Computed values

| Formula | Space group | Case | Functional | Remark | Result | experiment |
|---|---|---|---|---|---|---|
| PtSn$_2$S$_4$Se$_2$ | - | isolated sheet, under an in-plane biaxial strain of +0.8% | r2SCAN meta-GGA | - | EA 4.86 eV | - |
| In$_3$BN$_4$ | #36 | - | DFT (PBE) | - | Debye temperature Θ$_D$ from the average sound velocity 443.0 K | - |
| TiZrSeS$_3$O$_2$ | - | isolated sheet, under an in-plane biaxial strain of +4% | DFT-LDA | doubtful | valence band maximum below the vacuum level 5.84 eV | - |
| PtNi | #123 | cell parameters taken from NiFe | DFT (PBE) | doubtful | net magnetization 0.27 μ_B/atom | unstrained PtNi (disordered, Fm-3m): saturation moment per atom = 0.25 μB (disordered, vibrating sample magnetometer) |
| ruthenium monosilicide | #198 | cell parameters taken from CoSi | DFT (PBE) | without LO-TO splitting | top zone-centre optical mode 559 cm⁻¹ | - |
| HgSnSeTe | Ima2 | - | DFT (PBE) | - | E$_{form}$ -0.11 eV per atom | - |
| Zn$_2$Cd$_2$Se$_3$Te | #6 | - | PET-OMAD-S (machine-learned potential) | without LO-TO splitting | top zone-centre optical mode 207 cm⁻¹ | - |
| GaCoNa$_2$O$_4$ | #12 | +0.8% [010] uniaxial strain | DFT (PBEsol) | - | strain-induced change in total energy 0.538 meV atom⁻¹; uniaxial normal stress (compression negative) 2.234 GPa | - |
| Ga$_8$Te$_3$Se$_3$S$_2$ | #8 | +1.5% [010] uniaxial strain | PBE+D3(BJ) | - | V/N 26.3 Å³/atom | - |
| AlGaAsSb | #160 | under biaxial strain of +2% in the (10$\bar{1}$0) plane | DFT (PBEsol) | - | length of lattice vector c 20.91 Å; crystallographic density D$_x$ 4.602 g/cm3; ⟨d$_{NN}$⟩ 2.533 Å; shortest bond length from As to its first coordination sphere 2.503 Å; distance from As to its farthest first-shell neighbor 2.547 Å; ε$_⊥$ (normal to the (10$\bar{1}$0) plane) -1.244 % | - |
| rock-salt SnAs | Fm-3m | at 1 GPa | r2SCAN meta-GGA | - | D(E) averaged from about 0.2 eV below to about 0.2 eV above E$_F$ 0.299 states/eV per atom; mean magnitude of the group velocity on the Fermi surface 15.44 10⁵ m/s | - |
| CoFeCdO$_4$ | #74 | - | PBE+U | - | V/N 11.5 Å³/atom | - |
| ordered KCl$_{0.6}$Br$_{0.4}$ | #71 | - | DFT (PBEsol) | - | lattice parameter a 4.493 Å; unit cell dimension b 6.387 Å; length of lattice vector c 22.56 Å; crystallographic density D$_x$ 2.368 g/cm3; ⟨d$_{NN}$⟩ 3.144 Å | - |
| manganese distannide | #140 | under biaxial strain of -1.5% in the (100) plane | DFT (PBEsol) | - | length of lattice vector c 5.240 Å; crystallographic density D$_x$ 8.851 g/cm3; ⟨d$_{NN}$⟩ 2.701 Å; shortest bond length from Sn to its first coordination sphere 2.741 Å; distance from Sn to its farthest first-shell neighbor 3.455 Å; ε$_⊥$ (normal to the (100) plane) 0.729 % | unstrained MnSn2 (CuAl2 (C16) type, I4/mcm): c = 5.445 Å (X-ray diffraction) |
| YCu2PS2 | I4/mmm | - | MACE-MPA-0 (machine-learned potential) | - | V/N 20.8 Å³/atom | - |
| CuGaAsCl | Cc | -1.5% uniaxial strain along [010] | DFT (PBE) | - | distance from Cl to its farthest first-shell neighbor 2.645 Å; average lateral strain 0.586 % | - |